Simulation summary

Task: estimate the r²SCAN result for Ac3In (space group P63/mmc).
Answer: density of states within about 0.4 eV of the Fermi energy 1.070 states/eV per atom

Q: What does LDA give for B2 ScAl?
A: The density of states within about 0.4 eV of the Fermi energy is 0.523 states/eV per atom.

Q: What does r²SCAN give for NbWHf2O8 (space group Pm, #6)?
A: The density of states within about 0.4 eV of the Fermi energy is 0.360 states/eV per atom.

Task: estimate the GGA-PBE result for ordered MnSb0.75As0.25 (space group P-6m2, #187).
Answer: density of states within about 0.4 eV of the Fermi energy 0.666 states/eV per atom, degree of spin polarisation around E_F -15.65 % and largest local magnetic moment (spin contribution) 3.257 μB

Task: estimate the vdW-DF-cx result for NbGe2 (niobium digermanide) (space group P3_212, #153).
Answer: density of states within about 0.4 eV of the Fermi energy 0.354 states/eV per atom

Task: estimate the GGA-PBEsol result for manganese-site molybdenum (Mo_Mn) in MnB2 (manganese diboride) (space group P6/mmm, #191) (substitution level 1/8).
Answer: density of states within about 0.4 eV of the Fermi energy 0.335 states/eV per atom, degree of spin polarisation around E_F -16.59 %, net magnetic moment of the simulation cell (spin only) 1.056 μB and largest local magnetic moment (spin contribution) 2.313 μB

Task: estimate the GGA-PBEsol result for magnesium-site aluminum (Al_Mg) in MgYTl (space group P-62m, #189) (dopant: Al, 16.7%).
Answer: density of states within about 0.4 eV of the Fermi energy 0.413 states/eV per atom

Task: estimate the GGA-PBEsol result for ScNi6C2Te2 (space group Pm, #6).
Answer: density of states within about 0.4 eV of the Fermi energy 0.558 states/eV per atom

Q: What does GGA-PBEsol give for carbon-site arsenic (As_C) (site 2 of 3) in Ge5C3 (space group Cm, #8) (dopant: As, 16.7%)?
A: The density of states within about 0.4 eV of the Fermi energy is 0.195 states/eV per atom.

Task: estimate the GGA-PBEsol result for a neutral Li vacancy in Li2FeCl4 (space group Cmmm) (28-atom cell) (remark: doubtful).
Answer: density of states within about 0.4 eV of the Fermi energy 0.349 states/eV per atom and degree of spin polarisation around E_F -99.54 %

Q: What does PW91 give for a neutral interstitial nitrogen atom (N_i) in bcc columbium (supercell size: 32 atoms)?
A: The density of states within about 0.4 eV of the Fermi energy is 1.167 states/eV per atom.

Task: estimate the GGA-PBE result for ordered Ta0.5Nb0.5As0.5P0.5 (space group Pmm2, #25).
Answer: density of states within about 0.4 eV of the Fermi energy 0.230 states/eV per atom, isotropic shear modulus μ (Hill approximation) 104.8 GPa, VRH Young's modulus 263.8 GPa and Poisson's ratio (Hill) 0.259

Q: What does r²SCAN give for a neutral H interstitial in rock-salt HfN (space group Fm-3m) (32-atom cell)?
A: The density of states within about 0.4 eV of the Fermi energy is 0.270 states/eV per atom.

Q: What does PW91 give for Au (space group Fm-3m) (remark: doubtful)?
A: The density of states within about 0.4 eV of the Fermi energy is 0.229 states/eV per atom.

Q: What does GGA-PBEsol give for S substituting for C in La3InC (space group Pm-3m) (12.5% S)?
A: The density of states within about 0.4 eV of the Fermi energy is 0.722 states/eV per atom.

Task: estimate the LDA result for LiPt2 (space group Fd-3m, #227) (remark: doubtful).
Answer: density of states within about 0.4 eV of the Fermi energy 0.405 states/eV per atom